Calculated properties

When a freestanding (10-10)-oriented film of wurtzite ZnO (P63mc, 6 cation layers thick) (2×1 cell, with 3 H2O taken up on each face per 34 Å² cell) is calculated with one-shot HSE06 on r2SCAN+rVV10 orbitals and geometries (remark: the same calculation in r2SCAN+rVV10 missed its lab check), the surface energy per unit area (mean of both faces, relative to the crystal and free H2O at 0 K) is -0.44 J m⁻² and the ΔE per adsorbed H2O with respect to the clean film (negative when adsorption is favored) is -1.012 eV.